First-principles data

According to PBE, La2Au2SnAs in P-6m2 (-3% (0001) biaxial strain, out-of-plane dimension fixed) has an average nearest-neighbor distance of 2.839 Å, a minimum first-shell distance around As of 2.616 Å and a d_max from As to its first coordination shell of 2.616 Å. According to PBEsol, AuGaO2 in P63/mmc (at the lattice parameters of AuAlO2) has an average nearest-neighbor distance of 1.973 Å and a mean distance d_avg of the 6 nearest atoms from the Ga site of 1.951 Å. At the r²SCAN level, ordered PbSe0.5Te0.5 in P4mm (+1% [001] uniaxial strain, lateral dimensions fixed) shows an average nearest-neighbor distance of 3.026 Å, a minimum first-shell distance around Te of 3.144 Å and a d_max from Te to its first coordination shell of 3.376 Å. At the PBEsol level, CuCrOS in Pm ([010], [100] shear strain component = +2.4%) shows an average nearest-neighbor distance of 2.032 Å. At the PBEsol level, ordered GaP0.25As0.25Sb0.5 in Cm (+1.6% (001) biaxial strain, out-of-plane dimension fixed) shows an average nearest-neighbor distance of 2.486 Å, a minimum first-shell distance around As of 2.482 Å and a d_max from As to its first coordination shell of 2.506 Å. According to PBEsol, ZnSiO3 in Imm2 (+2% (010) biaxial strain, out-of-plane dimension fixed) has an average nearest-neighbor distance of 1.859 Å, a minimum first-shell distance around O of 1.812 Å and a d_max from O to its first coordination shell of 2.036 Å. According to PBE, a nanosheet of Fe2AsI (in-plane uniaxial ε = +1%, ⊥ shortest lattice translation, other dimensions kept constant) has an average nearest-neighbor distance of 2.513 Å, a z_max − z_min of the atomic positions of 3.660 Å, a minimum first-shell distance around I of 2.757 Å and a d_max from I to its first coordination shell of 2.757 Å. At the PBEsol level, NbRuCoAl in P4mm (-2.4% (001) biaxial strain, out-of-plane dimension fixed) shows an average nearest-neighbor distance of 2.533 Å and a minimum first-shell distance around Co of 2.510 Å. At the PBE level, a nanosheet of HfSTe (biaxial in-plane strain ε = +2%) shows an average nearest-neighbor distance of 2.681 Å, a z_max − z_min of the atomic positions of 3.122 Å, a minimum first-shell distance around Hf of 2.563 Å and a d_max from Hf to its first coordination shell of 2.563 Å. At the PBE level, Co2GeSi in P21 (+1% uniaxial strain along [010], other dimensions held) shows an average nearest-neighbor distance of 2.345 Å, a minimum first-shell distance around Si of 2.324 Å and a d_max from Si to its first coordination shell of 2.856 Å. At the PBEsol level, cubic perovskite KTaO3 (+2.4% (111) biaxial strain, out-of-plane dimension fixed) shows an average nearest-neighbor distance of 2.191 Å, a minimum first-shell distance around K of 2.845 Å and a d_max from K to its first coordination shell of 2.890 Å. At the PBEsol level, LaInV2O8 in I-4m2 (at the lattice parameters of LaYV2O8) shows an average nearest-neighbor distance of 1.828 Å and a mean distance d_avg of the 8 nearest atoms from the In site of 2.379 Å. At the PBEsol level, MnO in R-3m (-1.5% (0001) biaxial strain, out-of-plane dimension fixed) shows an average nearest-neighbor distance of 2.162 Å, a minimum first-shell distance around O of 2.162 Å and a d_max from O to its first coordination shell of 2.162 Å. According to r²SCAN, fresnoite (Ba2TiSi2O8) (+4.5% (001) biaxial strain, out-of-plane dimension fixed) has an average nearest-neighbor distance of 1.818 Å, a minimum first-shell distance around Ti of 1.678 Å and a d_max from Ti to its first coordination shell of 1.678 Å. At the PBE level, NiCu in P4/mmm (on the lattice of AuCu) shows an average nearest-neighbor distance of 2.740 Å and a mean distance d_avg of the 12 nearest atoms from the Ni site of 2.771 Å. At the PBEsol level, Bi2RuFeO6 in R3 (+3.6% [0001] uniaxial strain, lateral dimensions fixed) shows an average nearest-neighbor distance of 2.073 Å, a minimum first-shell distance around Ru of 2.031 Å and a d_max from Ru to its first coordination shell of 2.036 Å. According to PBE, A15 V3Pb in Pm-3n (+1.6% [111] uniaxial strain, lateral dimensions fixed) has an average nearest-neighbor distance of 2.598 Å, a minimum first-shell distance around V of 2.524 Å and a d_max from V to its first coordination shell of 3.132 Å. According to PBEsol, FeCoPdNi in Pmmm (+3% uniaxial strain along [010], other dimensions held) has an average nearest-neighbor distance of 2.566 Å, a minimum first-shell distance around Pd of 2.566 Å and a d_max from Pd to its first coordination shell of 2.611 Å. According to PBEsol, Ru3Co in R-3m (on the lattice of Ru3Rh) has an average nearest-neighbor distance of 2.646 Å and a mean distance d_avg of the 12 nearest atoms from the Co site of 2.652 Å. According to PBEsol, a nanosheet of NbW2S6 (biaxial in-plane strain ε = -1%) has an average nearest-neighbor distance of 2.399 Å, a z_max − z_min of the atomic positions of 3.154 Å, a minimum first-shell distance around W of 2.391 Å and a d_max from W to its first coordination shell of 2.401 Å. At the PBE level, ordered Hf0.5Ti0.5Si in P21/m ([010], [100] shear strain component = +1.12%) shows an average nearest-neighbor distance of 2.529 Å, a minimum first-shell distance around Si of 2.412 Å and a d_max from Si to its first coordination shell of 2.842 Å. According to PBE, R8 Si in R-3 (+1% uniaxial strain along [0001], other dimensions held) has an average nearest-neighbor distance of 2.371 Å, a minimum first-shell distance around Si of 2.365 Å and a d_max from Si to its first coordination shell of 2.427 Å. According to PBEsol, Nowotny–Juza LiZnN (+1.6% (110) biaxial strain, out-of-plane dimension fixed) has an average nearest-neighbor distance of 2.115 Å, a minimum first-shell distance around N of 2.114 Å and a d_max from N to its first coordination shell of 2.139 Å. At the PBE level, NbZrO4 in P-4m2 (+1.5% biaxial strain in the (100) plane, other dimensions held) shows an average nearest-neighbor distance of 2.058 Å, a minimum first-shell distance around Nb of 2.037 Å and a d_max from Nb to its first coordination shell of 2.054 Å. At the PBE level, a nanosheet of Ga3Se2S (biaxial in-plane strain ε = +1.5%) shows an average nearest-neighbor distance of 2.447 Å, a z_max − z_min of the atomic positions of 4.882 Å, a minimum first-shell distance around Se of 2.504 Å and a d_max from Se to its first coordination shell of 2.520 Å. According to PBEsol, AlInGa4As6 in Cm (+3.6% (001) biaxial strain, out-of-plane dimension fixed) has an average nearest-neighbor distance of 2.503 Å, a minimum first-shell distance around Al of 2.478 Å and a d_max from Al to its first coordination shell of 2.555 Å. According to PBE, ZrPtSi in Pnma ([100], [001] shear strain component = +1.5%) has an average nearest-neighbor distance of 2.585 Å, a minimum first-shell distance around Zr of 2.764 Å and a d_max from Zr to its first coordination shell of 3.525 Å. According to PBE, Co3Pd2Ni2 in R3m (+1.6% (0001) biaxial strain, out-of-plane dimension fixed) has an average nearest-neighbor distance of 2.555 Å, a minimum first-shell distance around Pd of 2.658 Å and a d_max from Pd to its first coordination shell of 2.681 Å. At the PBE level, Zr2SiN4 in Cc (at the lattice parameters of Ge2SiN4) shows an average nearest-neighbor distance of 1.948 Å and a mean distance d_avg of the 4 nearest atoms from the Zr site of 2.196 Å. At the PBE level, Pd2Ni2SiGe3 in Pm (-3% biaxial strain in the (001) plane, other dimensions held) shows an average nearest-neighbor distance of 2.357 Å, a minimum first-shell distance around Ni of 2.251 Å and a d_max from Ni to its first coordination shell of 2.945 Å. According to PBEsol, NiCu2Al2 in R3m (at the lattice parameters of AgCu2Al2) has an average nearest-neighbor distance of 2.595 Å and a mean distance d_avg of the 12 nearest atoms from the Ni site of 2.665 Å. At the PBEsol level, kesterite Cu2ZnSnSe4 in I-4 (+2.4% biaxial strain in the (001) plane, other dimensions held) shows an average nearest-neighbor distance of 2.463 Å, a minimum first-shell distance around Sn of 2.620 Å and a d_max from Sn to its first coordination shell of 2.620 Å.